| formula | space group | case | method | result |
|---|---|---|---|---|
| Nb<sub>2</sub>MoCo | #123 | +1.2% axial strain in the [001] direction | HSE06 | average DOS within approximately ±0.2 eV of the Fermi level 0.499 states/eV per atom; spin polarization ratio near the Fermi energy 48.11 %; maximum local spin moment 1.891 μB; energy difference ΔE with respect to the unstrained lattice 2.089 meV/atom; uniaxial stress σ (positive in tension) 3.327 GPa |
| SrPtZnAl<sub>2</sub> | #107 | - | HSE06 | average DOS within approximately ±0.2 eV of the Fermi level 0.449 states/eV per atom; Voigt–Reuss–Hill shear modulus 31.44 GPa; E<sub>Hill</sub> 81.84 GPa; second-order elastic constant C<sub>11</sub> 99.09 GPa; second-order elastic constant C<sub>12</sub> 41.44 GPa; second-order elastic constant C<sub>13</sub> 57.96 GPa |
| Au<sub>2</sub>InSn<sub>3</sub> | #115 | - | SOGGA | average DOS within approximately ±0.2 eV of the Fermi level 0.363 states/eV per atom |
| Sc<sub>2</sub>Te | #164 | - | PBEsol | average DOS within approximately ±0.2 eV of the Fermi level 1.553 states/eV per atom; average v<sub>F</sub> 1.639 10⁵ m/s; Voigt–Reuss–Hill shear modulus 25.31 GPa; E<sub>Hill</sub> 66.53 GPa; second-order elastic constant C<sub>11</sub> 97.06 GPa; second-order elastic constant C<sub>12</sub> 28.08 GPa |
| HfZrPtSe6 | P3m1 | +3.38% shear strain between [11-20] and [1-100] | rVV10 | average DOS within approximately ±0.2 eV of the Fermi level 0.101 states/eV per atom; energy difference ΔE with respect to the unstrained lattice 3.920 meV/atom; tangential stress 1.501 GPa |
| ScCoFeGe<sub>2</sub> | #119 | - | r²SCAN | average DOS within approximately ±0.2 eV of the Fermi level 0.514 states/eV per atom |
| GaAg<sub>3</sub> | #187 | lattice fixed to that of AuAg<sub>3</sub> | PBEsol | average DOS within approximately ±0.2 eV of the Fermi level 0.228 states/eV per atom; polarization-averaged intraband plasma energy 7.555 eV; basal-plane Drude plasma energy ħω_p 7.405 eV; Drude plasma frequency for light polarized along c 7.848 eV; (ρλ)_avg over directions 10.84 10⁻¹⁶ Ω m²; resistivity–mean free path product in the basal plane 10.51 10⁻¹⁶ Ω m² |
| MgTiAuCu | #216 | lattice fixed to that of MgTiAuAg | LDA | average DOS within approximately ±0.2 eV of the Fermi level 0.642 states/eV per atom; average v<sub>F</sub> 3.486 10⁵ m/s |
| HfV2S3Se3 | P3m1 | on the lattice of HfSn2S3Se3 | r²SCAN+D3(BJ) | average DOS within approximately ±0.2 eV of the Fermi level 0.470 states/eV per atom; spin polarization ratio near the Fermi energy 77.38 %; maximum local spin moment 1.519 μB |
| InP | #187 | - | LDA | average DOS within approximately ±0.2 eV of the Fermi level 0.474 states/eV per atom; average v<sub>F</sub> 8.814 10⁵ m/s; energy difference ΔE with respect to the zincblende phase 348.2 meV/atom |
| NbMo<sub>2</sub>Se<sub>2</sub>Te<sub>4</sub> | #156 | -1.5% (0001) biaxial strain | r²SCAN | average DOS within approximately ±0.2 eV of the Fermi level 0.508 states/eV per atom |
| ordered Mg<sub>1.5</sub>Cd<sub>0.5</sub>Cu | #123 | - | PBEsol | average DOS within approximately ±0.2 eV of the Fermi level 0.286 states/eV per atom; Voigt–Reuss–Hill shear modulus 28.97 GPa; E<sub>Hill</sub> 75.69 GPa; second-order elastic constant C<sub>11</sub> 80.27 GPa; second-order elastic constant C<sub>12</sub> 59.63 GPa; second-order elastic constant C<sub>13</sub> 58.70 GPa |